Computed values

| Formula | Space group | Case | Functional | Remark | Result | lab value |
|---|---|---|---|---|---|---|
| BeGaNS | P3m1 | temperature: 300, grain: 20, mass of: N, mass: 31.0 | Boltzmann equation in r2SCAN, with N's mass set to 31 | - | directionally averaged κL at 300 K from the r2SCAN phonon BTE with one element's mass altered 49.44 W/m-K; largest principal value of the r2SCAN BTE lattice thermal conductivity tensor at 300 K with the mass of one element artificially altered 63.55 W/m-K; κ_lat along the lowest-conductivity axis (T = 300 K, BTE, r²SCAN, mass of one atomic species changed) 21.22 W/m-K; κ_lat anisotropy ratio (max/min) at 300 K from the r2SCAN phonon BTE with mass substitution on a single element 2.99; direction-averaged κL at 300 K without isotope scattering (r2SCAN phonon BTE, modified atomic mass for one element) 51.53 W/m-K; average phonon linewidth-to-frequency ratio at 300 K from the r2SCAN Boltzmann transport equation with the mass of one element modified 0.38 % | - |
| KNa2Pb3Mg3In3Se12 | Imma | - | r²SCAN | - | magnetization M 0.0 Bohr magnetons per atom | - |
| LiZnTiVN₄ | I4̄ | (121) surface | r²SCAN | may be polar | surface energy 1.9 J/m² | - |
| cubic N₂O₄ | Im3̄ | - | HSE | - | theoretical smallest direct gap 4.41 eV | - |
| CsCu₂VTe₄ | C2 | - | r2SCAN+rVV10 | - | magnetization M 0.0 Bohr magnetons per atom | - |
| Ta₈O | I4/mmm | (101) surface | r²SCAN | - | surface energy 2.4 J/m² | - |
| Tb₂Rh₅P₂ | P4/mmm | - | r²SCAN | - | G 85 GPa; elastic modulus 217 GPa | - |
| BiGeAsO₆ | P312 | - | a fit to the RPA's screening (on r2SCAN's bands) | - | inverse range of the dielectric screening 1.40 Å⁻¹ | - |
| TaOBr₃ | P2₁/m | - | DD-RSH-CAM with spin-orbit coupling | - | theoretical smallest vertical gap relative to the band gap Eg, both from DD-RSH-CAM 0.00 eV | - |
| La₂NiBi₆ | P4̄m2 | - | GGA-PBEsol | - | magnetization M 0.0 Bohr magnetons per atom | - |
| MnCo | Pm3̄m | - | r²SCAN | - | bulk elastic modulus 206 GPa | - |
| TlSbAsO₆ | P312 | - | G₀W₀@r2SCAN | - | G0W0 band narrowing at the Fermi level (r2SCAN starting point) -5 %; width of the occupied bands in r²SCAN-based single-shot GW 9.93 eV; quasiparticle residue ZF at the Fermi surface in G₀W₀ starting from r2SCAN 0.57 | - |
| LiIrIn2 | Fm-3m | - | r2SCAN+rVV10 | - | magnetization M 0.0 Bohr magnetons per atom | - |
| wurtzite MgSe | P63mc | temperature: 300 | r²SCAN | - | c-axis κ_lat at 300 K from first-principles Boltzmann transport (r²SCAN) 26.63 W/m-K | - |
| SnGeF₆ | R3̄ | - | r2SCAN+rVV10 | - | heat of formation -2.6 eV/atom | - |
| LiMoO2 | P-1 | temperature: 300 | derived from AMSET without the carriers' screening of phonons (r2SCAN's bands fitted to HSE06's, with spin-orbit coupling), and from the phonons' Boltzmann equation (r2SCAN) | - | dimensionless figure of merit at 900 K, optimised over electron concentration, with the phonon thermal conductivity scaled from 300 K 0.56 | - |
| MgAgSb | F-43m | - | r2SCAN, with independent particles | - | film extinction coefficient at 365 nm 3.93; film refractive index at 365 nm 3.03 | - |
| Mg₅HgSi | P4/mmm | - | r²SCAN | - | heat of formation -0.1 eV/atom | - |
| AgAlSi₂As₄ | I4̄ | temperature: 600, bands: hse06, carriers: electrons, doping: 19 | r2SCAN's bands fitted to HSE06's (with spin-orbit coupling) | - | HSE06 band gap of the underlying bands, including spin–orbit coupling 1.37 eV | - |
| Ag₃In₈Ga | P422 | - | r²SCAN | - | energy width of the hyperbolic regime 0.00 eV; chroma C* 1; lightness L* 94; a* 0.00; CIE b* 1; lowest of the three principal plasma energies 6.57 eV | - |
| PbHfO3 | R-3 | - | r²SCAN | - | bulk elastic modulus 36 GPa | PbHfO3 (orthorhombic perovskite, Pbam): bulk modulus 142 GPa |
| Sm₃O₄F | R3̄m | - | HSE | 4f levels left out | theoretical band gap 5.6 eV | - |
| Na₄MgWO₆ | C2 | - | r²SCAN | - | G 63 GPa; elastic modulus 154 GPa | - |
| Al4SeS5 | C2 | - | r2SCAN with the gap of HSE06, with independent particles | - | film extinction coefficient at 532 nm 0.00; film refractive index at 532 nm 2.72 | - |